transition-state theory with Eckart tunneling on PW6B95-D3(BJ)//ωB97X-D3(BJ) gives gas-phase ligand exchange between SiHCl2CH3 and Al(CH3)3 to form SiCl2(CH3)2 and AlH(CH3)2 (remark: not checked against measurements) a log10(k_∞/cm³ molecule⁻¹ s⁻¹) at 100 °C of -26.7, a log10(k_∞/cm³ molecule⁻¹ s⁻¹) at 200 °C of -24.4, a log10(k_∞/cm³ molecule⁻¹ s⁻¹) at 300 °C of -22.9 and a log10(k_∞/cm³ molecule⁻¹ s⁻¹) at 400 °C of -21.7. transition-state theory with Eckart tunneling on ωB97M-V//ωB97X-D3(BJ) predicts that the gas-phase protolysis Ru(acac)3 + HCl → Ru(acac)2Cl + Hacac (Hacac: acetylacetone (enol), acac: acetylacetonate) (remark: this method missed its lab check on rates) has a log10(k_∞/cm³ molecule⁻¹ s⁻¹) at 100 °C of -24.7, a log10(k_∞/cm³ molecule⁻¹ s⁻¹) at 200 °C of -22.4, a log10(k_∞/cm³ molecule⁻¹ s⁻¹) at 300 °C of -20.9 and a log10(k_∞/cm³ molecule⁻¹ s⁻¹) at 400 °C of -19.8. transition-state theory with Eckart tunneling on r2SCAN-D4//ωB97X-D3(BJ) predicts that the gas-phase protolysis Ti(CH3)2Cp2 + HCl → Ti(CH3)2CpCl + CpH (remark: the same calculation in ωB97M-V missed its lab check on rates; a lower saddle may exist) has a log10(k_∞/cm³ molecule⁻¹ s⁻¹) at 100 °C of -30.0, a log10(k_∞/cm³ molecule⁻¹ s⁻¹) at 200 °C of -26.4, a log10(k_∞/cm³ molecule⁻¹ s⁻¹) at 300 °C of -24.0 and a log10(k_∞/cm³ molecule⁻¹ s⁻¹) at 400 °C of -22.3. transition-state theory with Eckart tunneling on r2SCAN-D4//ωB97X-D3(BJ) gives the gas-phase protolysis MoO2(acac)2 + H2O2 → MoO2(acac)(OOH) + Hacac (Hacac: acetylacetone (enol), acac: acetylacetonate) (remark: the same calculation in ωB97M-V missed its lab check on rates) a log10(k_∞/cm³ molecule⁻¹ s⁻¹) at 100 °C of -13.3, a log10(k_∞/cm³ molecule⁻¹ s⁻¹) at 200 °C of -13.6, a log10(k_∞/cm³ molecule⁻¹ s⁻¹) at 300 °C of -13.8 and a log10(k_∞/cm³ molecule⁻¹ s⁻¹) at 400 °C of -13.8.